formula & space group & method & result & observed \\
\hline
monoclinic Na$_2$CeMgSe$_4$ & P2/m & r2SCAN+rVV10 & electron band mass 36.00 mₑ & - \\
rhombohedral C60 polymer (carbon) & - & r2SCAN+rVV10 & hole effective mass in the ab plane 1.1 mₑ; hole effective mass along the c axis 1.1 mₑ & C (diamond, Fd-3m): hole mass 1.1 m_e (300 K), hole mass 1.1 m_e (single crystal, effective mass from Hall data, natural p-type, Hall measurements) \\
monoclinic C$_4$H$_4$N$_4$O & P2$_1$/c & r2SCAN+rVV10 & per-atom electron population of the occupied C(2p) states 2.6; occupied C 2p band center relative to the valence band maximum -5.62 eV; per-atom electron population of the occupied H(1s) states 0.6; occupied H 1s band center relative to the valence band maximum -5.93 eV; per-atom electron population of the occupied O(2p) states 4.4; occupied O 2p band center relative to the valence band maximum -3.64 eV & - \\
AcPuN2Br & P21/m & HSE & calculated VBM–CBM gap 1.9 eV & - \\
orthorhombic Yb$_2$CuGe$_6$ & Amm2 & r²SCAN & reflectance at a wavelength of 450 nm 58 %; reflectance at a wavelength of 550 nm 60 %; reflectance at a wavelength of 633 nm 65 %; reflectance at a wavelength of 650 nm 65 % & - \\
tetragonal BaCuAuSn$_2$ & I$\bar{4}$m2 & r²SCAN & mean atoms-in-molecules (AIM) basin volume for Ba 27.3 Å³; mean atoms-in-molecules (AIM) basin volume for Cu 18.7 Å³; mean atoms-in-molecules (AIM) basin volume for Au 27.1 Å³; mean atoms-in-molecules (AIM) basin volume for Sn 27.1 Å³ & - \\
tetragonal BaNd$_2$PtO$_5$ & P4/mbm & r²SCAN & B/G 2.37; longitudinal sound velocity v$_L$ 5.01 km/s; transverse elastic wave velocity v$_t$ 2.60 km/s; average speed of sound 2.91 km/s; Debye temperature 350 K; κ$_L$,min 0.93 W/(m·K) & - \\
C15H16N2O3S & P-1 & HSE & calculated minimum direct band gap 3.75 eV; calculated band gap with SOC 3.73 eV & - \\